Simulation summary

Formula	Case	Method	Remark	Initial-state O 1s binding-energy shift (relative to its element's mean in the defect-free film) [eV]	Initial-state O 1s binding-energy shift (relative to the same atom without the defect) [eV]
a-InGaZnO4 (low density, 5.24 g/cc)	O atom (bonded to 2 In and 1 Zn; to 2 In, 1 Ga and 1 Zn without the defect; 3.57 Å from the defect) at interstitial H (charge +1; as a hydroxyl; nearest metals Ga at 2.4 Å, Zn at 2.4 Å, In at 3.1 Å, Ga at 3.3 Å and Ga at 3.3 Å)	r2SCAN	not checked against measurements; a learned potential made the glass; without the cell's charged background, about 0.2 eV higher per unit of positive charge; with the core hole its sign may differ	-0.62	-0.09
a-InGaZnO (In:Ga:Zn = 1:3:6)	O atom (bonded to 1 Ga and 2 Zn; 1.92 Å from the defect) at interstitial H (charge -1; as a hydroxyl; nearest metals Zn at 2.4 Å, Zn at 2.5 Å, Ga at 2.8 Å, Ga at 2.9 Å and Zn at 2.9 Å)	r2SCAN	not checked against measurements; a learned potential made the glass; it may ionize in a larger cell; metals trap two of the electrons, and in HSE06 such forms are almost never as stable as charge +1; without the cell's charged background, about 0.2 eV higher per unit of positive charge; with the core hole its sign may differ	0.29	0.40